KV(SO₄)₂ in R-3, no. 148 was studied in r²SCAN+U, where its μ_V equals 1.58 Bohr magnetons.

Within r2SCAN meta-GGA, Ni₆Rh₅Pt in Immm, no. 71 is found to have a μ_Pt of 0.40 Bohr magnetons.

K₃Mg₂PuCl₉ in P-3m1, no. 164 was studied in r²SCAN+U, where its μ_Pu equals 5.46 Bohr magnetons.

Within r2SCAN meta-GGA, CrFe₂Ir in I4/mmm, no. 139 is found to have a μ_Cr of -2.99 Bohr magnetons, a μ_Fe of 2.97 Bohr magnetons and a μ_Ir of 0.41 Bohr magnetons.

Within r2SCAN meta-GGA, Fe₁₄CoSi in Cmmm, no. 65 is found to have a μ_Co of 1.99 Bohr magnetons and a μ_Si of -0.12 Bohr magnetons.

SrVO(PO₄) in C2/c, no. 15 was studied in r²SCAN+U, where its μ_V equals 1.49 Bohr magnetons.

BaSrCa₂Au in P4/mmm, no. 123 was studied in r2SCAN meta-GGA, where its μ_Ba equals 0.15 Bohr magnetons.

Within r2SCAN meta-GGA, Cr₂NiIr₉ in P4/mmm, no. 123 is found to have a μ_Cr of 2.28 Bohr magnetons and a μ_Ni of -0.64 Bohr magnetons.

Within r2SCAN meta-GGA, Y5PtCu2 in I4/mcm is found to have a μ_Pt of 0.05 Bohr magnetons.

Within r²SCAN+U, MnInVF6 in C2 is found to have a μ_Mn of 4.26 Bohr magnetons and a μ_V of 1.54 Bohr magnetons.

Within r²SCAN+U, CrSnO₂ in P6₃/mmc, no. 194 is found to have a μ_Cr of 2.51 Bohr magnetons.

La2Fe5Co12 in R-3m was studied in r2SCAN meta-GGA, where its μ_La equals -0.32 Bohr magnetons.

Within r2SCAN meta-GGA, HfZr5Co6 in Immm is found to have a μ_Hf of -0.21 Bohr magnetons.

Within r2SCAN meta-GGA, Fe₃NiSi₄ in R3, no. 146 is found to have a μ_Fe of 0.76 Bohr magnetons and a μ_Ni of 0.19 Bohr magnetons.

Within r²SCAN+U, Ba2VO(PO4)2 in C2/c is found to have a μ_V of 0.71 Bohr magnetons.

ZrFe₄Pd in F-43m, no. 216 was studied in r2SCAN meta-GGA, where its μ_Zr equals -0.55 Bohr magnetons, its μ_Fe equals 2.67 Bohr magnetons and its μ_Pd equals 0.29 Bohr magnetons.

cubic Laves phase ZrCo₂ was studied in r2SCAN meta-GGA, where its μ_Zr equals -0.35 Bohr magnetons and its μ_Co equals 1.39 Bohr magnetons.

Within r²SCAN+rVV10, elpasolite Cs₂LiEuCl₆ is found to have a μ_Eu of 6.12 Bohr magnetons and a μ_Cl of -0.03 Bohr magnetons.

Fe₂Pd₉Zn in P4/mmm, no. 123 was studied in r2SCAN meta-GGA, where its μ_Fe equals 3.53 Bohr magnetons.

Pt₂MnGe in Cmcm, no. 63 was studied in r2SCAN meta-GGA, where its μ_Pt equals 0.10 Bohr magnetons, its μ_Mn equals 4.14 Bohr magnetons and its μ_Ge equals -0.03 Bohr magnetons.

Within r²SCAN+rVV10, K₄Pu₃ZrS₈ in R-3m, no. 166 is found to have a μ_Pu of 4.85 Bohr magnetons and a μ_Zr of 0.20 Bohr magnetons.

Within r2SCAN meta-GGA, Li₃CmSb₂ in P-3m1, no. 164 is found to have a Cm magnetic moment of 6.91 Bohr magnetons and a μ_Sb of -0.04 Bohr magnetons.

Within r2SCAN meta-GGA, MnPd₄In₃ in P4/mmm, no. 123 is found to have a μ_Mn of 4.28 Bohr magnetons and a μ_Pd of 0.04 Bohr magnetons.

Within r2SCAN meta-GGA, Pb₂RhF₈ in P-1, no. 2 is found to have a μ_Rh of 0.57 Bohr magnetons.

Within r2SCAN meta-GGA, Cr₄InGeC₂ in P-6m2, no. 187 is found to have a μ_In of -0.08 Bohr magnetons and a μ_Ge of 0.09 Bohr magnetons.

AgCoCr₄Se₈ in F-43m, no. 216 was studied in r2SCAN meta-GGA, where its μ_Ag equals -0.04 Bohr magnetons, its μ_Co equals -2.34 Bohr magnetons and its μ_Cr equals 2.87 Bohr magnetons.

Na₂AgP₄O₁₂ in C2/c, no. 15 was studied in r2SCAN meta-GGA, where its μ_Ag equals 0.54 Bohr magnetons.

Within r2SCAN meta-GGA, FeRh₂Pt₅ in Fmmm, no. 69 is found to have a μ_Fe of 3.50 Bohr magnetons and a μ_Rh of 0.97 Bohr magnetons.

Within r2SCAN meta-GGA, AgCr₂S₄ in P2/m, no. 10 is found to have a μ_Ag of -0.07 Bohr magnetons.

La₂Sc₄Si₃O₂ in I4/mmm, no. 139 was studied in r2SCAN meta-GGA, where its μ_La equals 0.12 Bohr magnetons and its μ_Sc equals 0.04 Bohr magnetons.

CsAgCmSe₃ in Cmcm, no. 63 was studied in r²SCAN+rVV10, where its μ_Ag equals -0.11 Bohr magnetons and its Cm magnetic moment equals 6.65 Bohr magnetons.

Within r2SCAN meta-GGA, NaSrAmWO6 in Cm is found to have a μ_Am of 5.42 Bohr magnetons.